DFT results

| Compound | Case | Theory | Remark | Barrier for the forward reaction [eV] |
|---|---|---|---|---|
| a Si dangling bond (backed by three C) near the interface of SiO2 on 4H-SiC(1-100) | 0.2 Å into the 4H-SiC from interface 1, total charge 0, reaction: Si• + H2O → Si-OH + H | r2SCAN+rVV10 | one path at one site in one model; not checked against measurements | 1.03 |
| a Si dangling bond (backed by three O) near the interface of SiO2 on Si0.75Ge0.25(110) strained to Si | 4.3 Å into the amorphous SiO2 from interface 2, total charge 0, reaction: Si-H + HF → Si-F + H2 | r2SCAN+rVV10 | one path at one site in one model; not checked against measurements | 1.55 |